We ran optB88-vdW on ordered Mg0.8Hg0.2S0.4Se0.6 (#160) (+1.2% shear deformation between [11-20] and [0001]) and found that its theoretical E_g^dir is 0.790 eV.
We ran B1WC on AgAlS2 (#156) and found that its theoretical E_g^dir is 2.897 eV. As measured, AgAlS2 (chalcopyrite, I-42d) has a band gap of 3.13 eV.